Calculated properties

Compound  Space group  Theory  Result
Na2YScS4  P2/m  DFT (r2SCAN)  mean atoms-in-molecules (AIM) charge on Na 0.87 e; mean atoms-in-molecules (AIM) charge on Y 2.02 e; mean atoms-in-molecules (AIM) charge on Sc 1.90 e; mean atoms-in-molecules (AIM) charge on S -1.41 e
Hf4AlC3  P6_3/mmc  DFT (r2SCAN)  mean atoms-in-molecules (AIM) charge on Hf 1.83 e; mean atoms-in-molecules (AIM) charge on Al -0.91 e; mean atoms-in-molecules (AIM) charge on C -2.14 e
Li4MgPt2Al  P-4m2  DFT (r2SCAN)  mean atoms-in-molecules (AIM) charge on Li 0.84 e; mean atoms-in-molecules (AIM) charge on Mg 1.42 e; mean atoms-in-molecules (AIM) charge on Pt -3.16 e; mean atoms-in-molecules (AIM) charge on Al 1.53 e
Ca5Ag4Au  P4/mmm  DFT (r2SCAN)  mean atoms-in-molecules (AIM) charge on Ca 1.35 e; mean atoms-in-molecules (AIM) charge on Ag -1.30 e; mean atoms-in-molecules (AIM) charge on Au -1.53 e
Rh3PtBi4  P2/m  DFT (r2SCAN)  mean atoms-in-molecules (AIM) charge on Rh -0.45 e; mean atoms-in-molecules (AIM) charge on Pt -0.74 e; mean atoms-in-molecules (AIM) charge on Bi 0.52 e
C12H6N2O9Re2  P-1  r2SCAN+rVV10  mean atoms-in-molecules (AIM) charge on Re 1.21 e; mean atoms-in-molecules (AIM) charge on C 0.81 e; mean atoms-in-molecules (AIM) charge on O -1.19 e; mean atoms-in-molecules (AIM) charge on N -1.28 e; mean atoms-in-molecules (AIM) charge on H 0.19 e
Zr2V4Ga3N3  C2/c  DFT (r2SCAN)  mean atoms-in-molecules (AIM) charge on Zr 1.63 e; mean atoms-in-molecules (AIM) charge on V 1.15 e; mean atoms-in-molecules (AIM) charge on Ga -0.83 e; mean atoms-in-molecules (AIM) charge on N -1.79 e
Li4Cu2GaGe  P-4m2  DFT (r2SCAN)  mean atoms-in-molecules (AIM) charge on Li 0.84 e; mean atoms-in-molecules (AIM) charge on Cu -0.72 e; mean atoms-in-molecules (AIM) charge on Ga -0.78 e; mean atoms-in-molecules (AIM) charge on Ge -1.14 e
Ca4CoO6  R-3c  r2SCAN+U  mean atoms-in-molecules (AIM) charge on Ca 1.56 e; mean atoms-in-molecules (AIM) charge on Co 1.58 e; mean atoms-in-molecules (AIM) charge on O -1.30 e
Sc4InC2Sb  P-6m2  DFT (r2SCAN)  mean atoms-in-molecules (AIM) charge on Sc 1.65 e; mean atoms-in-molecules (AIM) charge on In -1.09 e; mean atoms-in-molecules (AIM) charge on C -2.24 e; mean atoms-in-molecules (AIM) charge on Sb -1.00 e
NaBi2IrO6  P2_1/c  DFT (r2SCAN)  mean atoms-in-molecules (AIM) charge on Na 0.88 e; mean atoms-in-molecules (AIM) charge on Bi 1.95 e; mean atoms-in-molecules (AIM) charge on Ir 1.98 e; mean atoms-in-molecules (AIM) charge on O -1.12 e
Y2ScPdGa3Ge2  Amm2  DFT (r2SCAN)  mean atoms-in-molecules (AIM) charge on Y 1.60 e; mean atoms-in-molecules (AIM) charge on Sc 1.52 e; mean atoms-in-molecules (AIM) charge on Pd -1.22 e; mean atoms-in-molecules (AIM) charge on Ga -0.18 e; mean atoms-in-molecules (AIM) charge on Ge -1.49 e
Ti3Ge2  P4/mbm  DFT (r2SCAN)  mean atoms-in-molecules (AIM) charge on Ti 1.08 e; mean atoms-in-molecules (AIM) charge on Ge -1.62 e
CoPd5Se12  C2/m  r2SCAN+rVV10  mean atoms-in-molecules (AIM) charge on Co 0.57 e; mean atoms-in-molecules (AIM) charge on Pd 0.29 e; mean atoms-in-molecules (AIM) charge on Se -0.17 e
WO(PO4)  C2/c  r2SCAN+U  mean atoms-in-molecules (AIM) charge on W 3.03 e; mean atoms-in-molecules (AIM) charge on P 3.91 e; mean atoms-in-molecules (AIM) charge on O -1.39 e
Y2Ir12P7  P-3  DFT (r2SCAN)  mean atoms-in-molecules (AIM) charge on Y 1.83 e; mean atoms-in-molecules (AIM) charge on Ir -0.34 e; mean atoms-in-molecules (AIM) charge on P 0.05 e
Zr3Co2Si4  C2/m  DFT (r2SCAN)  mean atoms-in-molecules (AIM) charge on Zr 1.53 e; mean atoms-in-molecules (AIM) charge on Co -0.74 e; mean atoms-in-molecules (AIM) charge on Si -0.78 e
KNa2Tl3I6  C2/m  r2SCAN+rVV10  mean atoms-in-molecules (AIM) charge on K 0.81 e; mean atoms-in-molecules (AIM) charge on Na 0.87 e; mean atoms-in-molecules (AIM) charge on Tl 0.59 e; mean atoms-in-molecules (AIM) charge on I -0.72 e
CmSi3N5  P2_12_12_1  DFT (r2SCAN)  average Bader charge of Cm 2.03 e; mean atoms-in-molecules (AIM) charge on Si 3.19 e; mean atoms-in-molecules (AIM) charge on N -2.32 e
FrLiCm2O4  Cmcm  DFT (r2SCAN)  mean atoms-in-molecules (AIM) charge on Fr 0.79 e; mean atoms-in-molecules (AIM) charge on Li 0.88 e; average Bader charge of Cm 2.01 e; mean atoms-in-molecules (AIM) charge on O -1.42 e
Pd2Pt6Cu  P-6m2  DFT (r2SCAN)  mean atoms-in-molecules (AIM) charge on Pd 0.09 e; mean atoms-in-molecules (AIM) charge on Pt -0.09 e; mean atoms-in-molecules (AIM) charge on Cu 0.36 e
Mg6GaSn  P4/mmm  DFT (r2SCAN)  mean atoms-in-molecules (AIM) charge on Mg 1.20 e; mean atoms-in-molecules (AIM) charge on Ga -3.80 e; mean atoms-in-molecules (AIM) charge on Sn -3.37 e
BaAg6In12  R-3m  DFT (r2SCAN)  mean atoms-in-molecules (AIM) charge on Ba 1.31 e; mean atoms-in-molecules (AIM) charge on Ag -0.45 e; mean atoms-in-molecules (AIM) charge on In 0.12 e
HgGaPaCl6  P-31c  r2SCAN+rVV10  mean atoms-in-molecules (AIM) charge on Hg 0.08 e; mean atoms-in-molecules (AIM) charge on Ga 0.80 e; mean atoms-in-molecules (AIM) charge on Pa 2.63 e; mean atoms-in-molecules (AIM) charge on Cl -0.59 e
C16H24Br4N2Zn  P1  r2SCAN+rVV10  mean atoms-in-molecules (AIM) charge on N -1.36 e; mean atoms-in-molecules (AIM) charge on H 0.11 e; mean atoms-in-molecules (AIM) charge on Zn 1.02 e; mean atoms-in-molecules (AIM) charge on C 0.11 e; mean atoms-in-molecules (AIM) charge on Br -0.65 e
Zr2Pt2Zn3  C2/m  DFT (r2SCAN)  mean atoms-in-molecules (AIM) charge on Zr 1.70 e; mean atoms-in-molecules (AIM) charge on Pt -1.70 e; mean atoms-in-molecules (AIM) charge on Zn 0.00 e
Mg4TiZn5  P4/mmm  DFT (r2SCAN)  mean atoms-in-molecules (AIM) charge on Mg 1.53 e; mean atoms-in-molecules (AIM) charge on Ti 1.03 e; mean atoms-in-molecules (AIM) charge on Zn -1.43 e
Pt6Cu5Si  Cmmm  DFT (r2SCAN)  mean atoms-in-molecules (AIM) charge on Pt -0.55 e; mean atoms-in-molecules (AIM) charge on Cu 0.39 e; mean atoms-in-molecules (AIM) charge on Si 1.32 e
CaPdZn3  Cmcm  DFT (r2SCAN)  mean atoms-in-molecules (AIM) charge on Ca 1.43 e; mean atoms-in-molecules (AIM) charge on Pd -0.98 e; mean atoms-in-molecules (AIM) charge on Zn -0.15 e
Y4Fe3In16  P4/mmm  DFT (r2SCAN)  mean atoms-in-molecules (AIM) charge on Y 1.51 e; mean atoms-in-molecules (AIM) charge on Fe -0.10 e; mean atoms-in-molecules (AIM) charge on In -0.36 e
PuB2O6  C2  r2SCAN+rVV10  mean atoms-in-molecules (AIM) charge on Pu 2.81 e; mean atoms-in-molecules (AIM) charge on B 2.43 e; mean atoms-in-molecules (AIM) charge on O -1.28 e
La11Ir4In9  Cmmm  DFT (r2SCAN)  mean atoms-in-molecules (AIM) charge on La 1.29 e; mean atoms-in-molecules (AIM) charge on Ir -1.69 e; mean atoms-in-molecules (AIM) charge on In -0.83 e